compound & system & theory & remark & Arrhenius desorption energy E$_{des}$ of the gaseous product, T = 250 °C [eV] & decadic logarithm of the rate constant for release of the gaseous product from the surface in s⁻¹ at 250 °C \\
\hline
a-SiO$_2$ (4.1 OH/nm²) & reaction [C2H3O2]* + Mo(CO)6 → [C2H3O2]Mo(CO)5* + CO at a full inhibitor layer of acetic acid (bound by AcOH + OH* → C2H3O2* + H2O; 3.4 per nm²), 1.45 nm² surface unit cell, gas-phase pressure of 10 Pa & transition-state theory on optB88-vdW//r2SCAN+rVV10 & not checked against measurements; one patch of a glass that a learned potential made; the slab has a lower form; with estimated vibrations & 0.17 & 11.9 \\